Calculated properties

compound	symmetry	method	calculated band gap [eV]
PtS6F2	C2/m	hybrid DFT (HSE06)	2.6
TiSiO4	C2221	r²SCAN50+SOC	9.5